Computed values

When Ge diffusion along the coincidence interface of Cu(111) with Ta-terminated WC-type TaN(0001) (matched at 4:3 surface cells, rotated by 30°, TaN strained by -0.6% and -0.6%) is calculated with r²SCAN (remark: this method missed its lab check; an idealized interface; may depend on the cell's width), the activation energy in the easiest direction minus the bulk's is -0.80 eV and the activation energy in the easiest direction minus the bulk's, plus the segregation energy is -1.24 eV. We ran RPBE on Ru diffusion in fcc Cu along the Σ3 (112) symmetric tilt grain boundary with tilt axis [1$\bar{1}$0] (remark: the same calculation in r2SCAN missed its lab check; may depend on the cell's width) and found that its activation energy in the easiest direction minus the bulk's is -0.93 eV and its activation energy in the easiest direction minus the bulk's, plus the segregation energy is -0.97 eV. We ran HSE on Si self-diffusion along the Σ9 (114)[1-10] symmetric tilt grain boundary in diamond-cubic Si (charge state q = 0) (remark: not checked against measurements; not relaxed in its magnetic state) and found that its activation energy in the easiest direction minus the bulk's is -1.67 eV. When Ca diffusion along the Σ5 (210)[001] symmetric tilt grain boundary in fcc Rh is calculated with r²SCAN (remark: this method missed its lab check; may depend on the cell's width), the activation energy in the easiest direction minus the bulk's is -0.36 eV and the activation energy in the easiest direction minus the bulk's, plus the segregation energy is -2.29 eV. When Ru diffusion in fcc Ir along the Σ3 (111) symmetric tilt grain boundary with tilt axis [1$\bar{1}$0] is calculated with GGA-PBEsol (remark: the same calculation in r2SCAN missed its lab check; not relaxed in its magnetic state), the activation energy in the easiest direction minus the bulk's is -0.79 eV and the activation energy in the easiest direction minus the bulk's, plus the segregation energy is -0.83 eV. When Ta diffusion along the Σ13 (31-40)[0001] symmetric tilt grain boundary in hcp Ru is calculated with r²SCAN (remark: this method missed its lab check; may depend on the cell's width), the activation energy in the easiest direction minus the bulk's is -1.89 eV and the activation energy in the easiest direction minus the bulk's, plus the segregation energy is -2.78 eV. We ran r²SCAN on Ti diffusion along the Σ5 (210)[001] symmetric tilt grain boundary in bcc W (remark: this method missed its lab check; may depend on the cell's width) and found that its activation energy in the easiest direction minus the bulk's is -2.57 eV and its activation energy in the easiest direction minus the bulk's, plus the segregation energy is -2.66 eV.